compound, space group, functional, electric field gradient (EFG) Vzz at scandium nuclei [×10²¹ V/m²], EFG asymmetry (Sc), abs(CQ) for Sc [MHz], highest Sc NQR frequency [MHz], electric field gradient (EFG) Vzz at tantalum nuclei [×10²¹ V/m²], EFG asymmetry (Ta)
orthorhombic La2ScTaO7, "Imma, #74", DFT-r2SCAN, 3.83, 0.68, 20.4, 4.16, 25.7, 0.38